Computed values

At the r²SCANh level, LiBGeS4 in C2 (remark: doubtful: it includes the strain energy of another functional's geometry) shows an E − E(I-4 order, 100% unlike pairs) of 153.1 meV atom⁻¹.
At the DFT-r2SCAN level, orthorhombic Ir<sub>2</sub>Pd<sub>2</sub>CoNi<sub>3</sub>Si<sub>4</sub> in No. 42 (Fmm2-type ordering) shows a lattice parameter a of 6.985 Å, a b-axis lattice constant of 7.008 Å, a lattice constant c of 12.09 Å, a density ρ of 10.60 g/cc and a ⟨d<sub>NN</sub>⟩ of 2.304 Å.